Simulation summary

- a-InGaZnO4 (cooling rate 270 K/ps), mean spectrum of 8 random O atoms, defect-free, quenched sample 4, 1 eV broadening, energy scale calibrated to ZnO's measured peak: r²SCAN with a full core hole (remark: such values missed their lab check; a learned potential made the glass) O K-edge XANES onset energy at σ = 0.25 Mb 531.80 eV, O K-edge XAS centroid (528–548 eV) 538.45 eV, 1st peak energy in O K-XANES (of 2 peaks) 534.0 eV, position of the 2nd of 2 oxygen K-edge absorption peaks 538.7 eV
- a free-standing (001) film of 6 cation layers cut from non-polar orthorhombic (Pbcn) ZrO2, indexed on a 5.0 × 5.6 × 5.2 Å cell, with 2 H2O taken up on each face per 28 Å² cell: r²SCAN+rVV10 (remark: not checked against measurements; the Pbcn crystal isn't quite a minimum; it may have no barrier to the lower form; only metastable) effective coordination number (ECoN) of cation layer 1, counted from the surface (average of the two surfaces) 5.8, effective coordination number (ECoN) of cation layer 2, counted from the surface (average of the two surfaces) 5.7, effective coordination number (ECoN) of cation layer 3, counted from the surface (average of the two surfaces) 5.7
- amorphous Si3N4 surface with 4.3 NH2 nm⁻² and 4.3 NH nm⁻², 1,3-diisopropylimidazol-2-ylidene adsorbed, 2.33 nm² cell: transition-state theory on HSE06-D3(BJ)//r²SCAN+rVV10 (remark: not checked against measurements; one patch of a glass that a learned potential made; the slab has a lower form) Arrhenius parameter E_a of molecular desorption at 250 °C 1.10 eV, common logarithm of k_des in s⁻¹ for the molecularly adsorbed species leaving intact at 150 °C 4.5, common logarithm of k_des in s⁻¹ for the molecularly adsorbed species leaving intact at 250 °C 7.0, common logarithm of k_des in s⁻¹ for the molecularly adsorbed species leaving intact at 350 °C 8.7, common logarithm of k_des in s⁻¹ for the molecularly adsorbed species leaving intact at 450 °C 9.9
- Ru(0001) (clean surface), reaction [C6H17N2Si]* + Hf(NMe2)4 → NMe2* + [C6H17N2Si]Hf(NMe2)3* (Hf(NMe2)4 = tetrakis(dimethylamido)hafnium) at a full inhibitor layer of bis(dimethylamino)dimethylsilane (bound by SiMe2(NMe2)2 → SiC6H17N2* + ½ H2; 1.9 per nm²), 1.57 nm² cell: r²SCAN+rVV10 (remark: not checked against measurements; from a constrained structure, not a true saddle) E_TS relative to the separated reactants 1.64 eV, E_a from the adsorbed state 2.38 eV
- C at the Ir(111)/bcc Ta(110) coincidence interface, most stable site, one solute atom per 0.77 nm², matched at 6:5 surface cells, rotated by 19.5°, Ta strained by 0.8% and -1.3%: DFT-r2SCAN (remark: an idealized interface, with no sites tried inside the Ta) closest C-Ta separation at the solute atom 2.05 Å, closest C-Ir separation at the solute atom 2.32 Å, net Bader charge of the C solute -1.77 e, volume of the Voronoi polyhedron around the C solute 10.2 Å3
- lone sodium adatom on suspended monolayer graphene with a carbon monovacancy: HSE06+rVV10 on r²SCAN+rVV10 geometries (remark: not checked against measurements) E_b for penetration through the sheet, from the landing site 5.94 eV
- amorphous In-Ga-Zn-O (In:Ga:Zn = 1:1:2), In atom (bonded to 5 O; 2.16 Å from the defect) at an O vacancy (charge 0; the missing O was bonded to 2 In and 2 Zn; nearest metals Zn at 1.7 Å, In at 2.2 Å, In at 2.6 Å, Zn at 3.0 Å and Ga at 3.1 Å): DFT-r2SCAN (remark: not checked against measurements; a learned potential made the glass; with the core hole its sign may differ) initial-state In 1s binding energy relative to the average for indium in the defect-free film 0.63 eV, initial-state contribution to the In 1s binding energy shift, referenced to the same atom with no defect present 0.82 eV
- binding of the C3H3N2⁻ anion to [Pb(H2O)6]²⁺ yielding [Pb(C3H4N2)(OH)(H2O)2]⁺ + 3 H2O in water, ligand, in any protonation state: imidazole: ωB97M-V/SMD//B3LYP-D4 with 12 explicit outer waters (remark: this method missed its lab check; the method's mean absolute error on like measurements is 1.8 log units) decadic logarithm of the complexation constant at 25 °C 10.9, Δ_rG⦵(25 °C) -62.4 kJ mol⁻¹
- H-terminated Ge(110) (one H per surface Ge atom), etch step (*Ge)(*GeH)2GeH + HF(g) → (*Ge)(*GeH)GeHF + *GeH2 (HF breaking the Ge-Ge chain bond), 1.36 nm² cell: transition-state theory on rev-vdW-DF2//r²SCAN+rVV10 (remark: r2SCAN+rVV10 missed its lab check on barriers) log10 of the rate of passage through the TS in s⁻¹ per free site from the gas-phase reactant at 1 Torr and 25 °C -23.5, log10 of the rate of passage through the TS in s⁻¹ per free site from the gas-phase reactant at 1 Torr and 250 °C -11.9, log10 of the rate of passage through the TS in s⁻¹ per free site from the gas-phase reactant at 1 Torr and 600 °C -5.7, log10(k/s⁻¹) for barrier crossing from the adsorbed state at 25 °C -16.6
- gaseous Ru(chd)(CO)2, name: dicarbonyl(1,3-cyclohexadiene)ruthenium: ωB97X-D3(BJ) energy of zero-point vibrations 3.905 eV
- isolated neutral Re–Au atom pair, lowest electronic state found, spin-unrestricted: scalar-relativistic CCSD(T) (remark: unlike r2SCAN's) N_α − N_β at R = 1.1 Å 2, N_α − N_β at R = 1.4 Å 0.00, N_α − N_β at R = 1.5 Å 0.00
- reaction cyclo[CH2CH2CHCHCH]* → CpH* + H* on Si-terminated MnP-type RhSi(011) (axes b < a < c): harmonic transition-state theory on RPBE//rev-vdW-DF2 log10 of the rate constant of the forward reaction in s⁻¹ at 200 °C 5.1, log10 of the rate constant of the forward reaction in s⁻¹ at 300 °C 6.6, log10 of the rate constant of the forward reaction in s⁻¹ at 400 °C 7.7, log10 of the reverse reaction rate per site in s⁻¹ at unit coverages and 300 °C 5.8